First-principles data

r²SCAN+rVV10 with HSE06 band edges gives a cubic germanium telluride (110)/tetragonal tribarium silicate (112) stack a band offset VBM(GeTe) − VBM(Ba3SiO5) of 0.789 eV and a band offset CBM(GeTe) − CBM(Ba3SiO5) of -3.87 eV. r²SCAN+rVV10 with HSE06 band edges predicts that a trigonal CaZn2P2(0001)/cubic xenon(111) stack, coincidence cell 2 has a band offset VBM(CaZn2P2) − VBM(Xe) of 3.77 eV and a band offset CBM(CaZn2P2) − CBM(Xe) of -1.70 eV. r²SCAN+rVV10 with HSE06 band edges predicts that P-3m1 ZrS2(0001) on Fm-3m Rb2S(111) has a band offset VBM(ZrS2) − VBM(Rb2S) of -0.818 eV and a band offset CBM(ZrS2) − CBM(Rb2S) of -2.11 eV. r²SCAN+rVV10 with HSE06 band edges gives a cubic SiGe(110)/hexagonal boron nitride (0001) stack a band offset VBM(SiGe) − VBM(BN) of 1.93 eV and a band offset CBM(SiGe) − CBM(BN) of -2.58 eV. r²SCAN+rVV10 with HSE06 band edges gives a tetragonal InGaAs2(100) [zincblende (110)]/tetragonal RuIn3(101) stack a band offset VBM(InGaAs2) − VBM(RuIn3) of 0.0487 eV and a band offset CBM(InGaAs2) − CBM(RuIn3) of 0.0485 eV. r²SCAN+rVV10 with HSE06 band edges predicts that P21/m HfS3(001) on P-3m1 HfSe2(0001) has a band offset VBM(HfS3) − VBM(HfSe2) of -0.806 eV and a band offset CBM(HfS3) − CBM(HfSe2) of 0.133 eV. r²SCAN+rVV10 with HSE06 band edges gives a tetragonal PZT 50/50 (110) [perovskite (100)]/cubic germanium(110) stack, coincidence cell 3 a band offset VBM(Pb2ZrTiO6) − VBM(Ge) of -3.16 eV. r²SCAN+rVV10 with HSE06 band edges gives a rhombohedral LiRhO2(10-14)/tetragonal InGaAs2(100) [zincblende (110)] stack, coincidence cell 2 a band offset VBM(LiRhO2) − VBM(InGaAs2) of -0.731 eV and a band offset CBM(LiRhO2) − CBM(InGaAs2) of 2.09 eV. r²SCAN+rVV10 with HSE06 band edges gives a monoclinic niobium pentoxide (100)/rhombohedral magnesium titanate (01-12) stack a band offset VBM(Nb2O5) − VBM(MgTiO3) of 0.431 eV and a band offset CBM(Nb2O5) − CBM(MgTiO3) of -0.728 eV. r²SCAN+rVV10 with HSE06 band edges gives a chalcopyrite silver indium telluride (001)/cubic silicon(110) stack, coincidence cell 4 a band offset VBM(AgInTe2) − VBM(Si) of 0.168 eV and a band offset CBM(AgInTe2) − CBM(Si) of -0.151 eV. r²SCAN+rVV10 with HSE06 band edges predicts that Pbcn MgNb2O6(100) on Cmcm Ta3N5(001), fit 2 has a band offset VBM(MgNb2O6) − VBM(Ta3N5) of -2.84 eV and a band offset CBM(MgNb2O6) − CBM(Ta3N5) of 0.106 eV. r²SCAN+rVV10 with HSE06 band edges predicts that an α-BaCu2S2(001)/rhombohedral aluminum fluoride (0001) stack has a band offset VBM(BaCu2S2) − VBM(AlF3) of 7.93 eV and a band offset CBM(BaCu2S2) − CBM(AlF3) of -0.787 eV. r²SCAN+rVV10 with HSE06 band edges predicts that P21/c As2Se3(010) on Pm-3m BaSnO3(100) has a band offset VBM(As2Se3) − VBM(BaSnO3) of 1.08 eV and a band offset CBM(As2Se3) − CBM(BaSnO3) of 0.465 eV. r²SCAN+rVV10 with HSE06 band edges gives a wurtzite-stannite Cu2MgSiSe4(110)/trigonal hafnium disulfide (0001) stack a band offset VBM(Cu2MgSiSe4) − VBM(HfS2) of 1.04 eV and a band offset CBM(Cu2MgSiSe4) − CBM(HfS2) of 1.31 eV. r²SCAN+rVV10 with HSE06 band edges predicts that a tetragonal Ba4As2O(110)/tetragonal tin dioxide (110) stack has a band offset VBM(Ba4As2O) − VBM(SnO2) of 3.42 eV and a band offset CBM(Ba4As2O) − CBM(SnO2) of 1.70 eV. r²SCAN+rVV10 with HSE06 band edges predicts that a tetragonal Ga2AsP(100) [zincblende (110)]/tetragonal copper gallium diselenide (110) stack has a band offset VBM(Ga2AsP) − VBM(CuGaSe2) of 0.159 eV and a band offset CBM(Ga2AsP) − CBM(CuGaSe2) of 0.555 eV.